compound & symmetry & case & functional & result \\
\hline
Cu$_{2}$MgSiSeS$_{3}$ & Cm, No. 8 & temperature: 300 & HSE06 hybrid DFT & lattice thermal conductivity in its best direction at 300 K by the Boltzmann equation in HSE06 5.21 W/(m K); mean lattice thermal conductivity with one isotope of each element at 300 K by the Boltzmann equation in HSE06 4.97 W/(m K); share of the heat-carrying phonons' scattering that is by four-phonon collisions at 300 K by the Boltzmann equation in HSE06 12.9 %; free path beyond which half of the heat is carried at 300 K by the Boltzmann equation in HSE06 130.6 nm; lattice thermal conductivity along a at 300 K by the Boltzmann equation in HSE06 5.10 W/(m K); lattice thermal conductivity along b at 300 K by the Boltzmann equation in HSE06 5.21 W/(m K) \\
CoNi$_{3}$Si$_{8}$ & Pm$\bar{3}$m, No. 221 & - & r2SCAN meta-GGA & bulk modulus 177 GPa \\